First-principles data

PET-OMat-S (machine-learned potential) gives SiGe₂N₄ (I4̄2d) (-1.5% biaxial (001) strain at constant perpendicular cell length) an E(ε) − E(0) of 7.251 meV atom⁻¹ and an average of the two in-plane principal stresses (tension taken as positive) of -7.225 GPa.
PET-MAD-S 1.6 (machine-learned potential) gives Ta3NbC4 (R-3m) (-1.5% biaxial strain in the (0001) plane) an E(ε) − E(0) of 5.397 meV atom⁻¹ and an average of the two in-plane principal stresses (tension taken as positive) of -5.375 GPa.
optB86b-vdW gives half-Heusler HfNiSi (under uniaxial strain of +1.5% in the [001] direction) an E(ε) − E(0) of 2.390 meV atom⁻¹ and a tension-positive uniaxial stress of 3.243 GPa.
SevenNet-l3i5 (machine-learned potential) predicts that IrCo (R-3m) (-2.25% biaxial strain in the (0001) plane, other dimensions held) (remark: not the ground state) has an E(ε) − E(0) of 36.27 meV atom⁻¹ and an average of the two in-plane principal stresses (tension taken as positive) of -22.22 GPa.
MACE-MPA-0 (machine-learned potential) predicts that tetragonal HfO₂ (-3% (001) biaxial strain) has an E(ε) − E(0) of 38.83 meV atom⁻¹ and an average of the two in-plane principal stresses (tension taken as positive) of -19.24 GPa.
SevenNet-0+D3(BJ) (machine-learned potential) gives pilsenite (Bi₄Te₃) (-3% (0001) biaxial strain) an E(ε) − E(0) of 7.975 meV atom⁻¹ and an average of the two in-plane principal stresses (tension taken as positive) of -1.341 GPa.
RPBE predicts that Ta5Nb (P2/m) (+2.4% uniaxial strain along [001]) (remark: doubtful: it includes the strain energy of another functional's geometry) has an E(ε) − E(0) of -2.789 meV atom⁻¹.
DFT (PBEsol) gives Be₂MgZn₂O₅ (Cm) (+1.5% (001) biaxial strain) an E(ε) − E(0) of 2.233 meV atom⁻¹ and an average of the two in-plane principal stresses (tension taken as positive) of 2.555 GPa.
PET-OMat-S (machine-learned potential) predicts that γ-Fe₂SiO₄ (Fd3̄m) (+3% biaxial (001) strain at constant perpendicular cell length) has an E(ε) − E(0) of 17.82 meV atom⁻¹ and an average of the two in-plane principal stresses (tension taken as positive) of 8.373 GPa.
r2SCAN meta-GGA gives Na₂TaNbO₆ (R3) (-3% (0001) biaxial strain) an E(ε) − E(0) of 18.41 meV atom⁻¹ and an average of the two in-plane principal stresses (tension taken as positive) of -8.615 GPa.
r2SCAN meta-GGA predicts that LaAgO₂ (R3̄m) (under uniaxial strain of +2% in the [0001] direction) has an E(ε) − E(0) of 3.436 meV atom⁻¹ and a tension-positive uniaxial stress of 2.956 GPa.
DFT (PBEsol) predicts that zinc-blende SiGe (-0.75% (001) biaxial strain) has an E(ε) − E(0) of 1.217 meV atom⁻¹ and an average of the two in-plane principal stresses (tension taken as positive) of -1.169 GPa.